First-principles data

Calculations on a neutral vacancy on the Zn sublattice in BaZnPF [P4/nmm, #129] (Zn-rich growth conditions) with r²SCAN yield a defect formation enthalpy ΔH_f of 2.08 eV.
With r2SCAN+U, we obtain for a neutral vacancy on the Mo sublattice in CrVMoO7 [P-1, #2] (Mo-rich growth conditions) a defect formation enthalpy ΔH_f of 9.57 eV.
With r2SCAN+rVV10, we obtain for a neutral vacancy on the Te sublattice in Ta4SiTe4 [Pbam, #55] (4g position, fractional coordinates 0.18, 0.81, 0, Te-rich chemical potential) a defect formation enthalpy ΔH_f of 2.59 eV.
Calculations on a neutral vacancy on the Sb sublattice in La3Au3Sb4 [I-43d, #220] (Sb-rich growth conditions) with r2SCAN+rVV10 (remark: ends as Au on Sb's site beside a vacancy of Au) yield a defect formation enthalpy ΔH_f of 2.08 eV.